DFT-LDA gives rhombohedral Ti$_7$CN$_6$ (space group R-3m) a density of states within about 0.4 eV of the Fermi level of 0.376 states/eV per atom.